Computed values

At the OFR2 level, a neutral Cs vacancy (site 1 of 2) in Cs3As2Cl9 (space group P-3m1) (28-atom cell, from the pure elements) (remark: doubtful: it includes the strain energy of another functional's geometry) shows a defect formation energy of 5.0 eV.
According to PBEsol, a (001)-oriented surface of Co1 Ge1 Hf1 (space group Pnma) (14.2 Å film) has a work function Φ of 3.8 eV.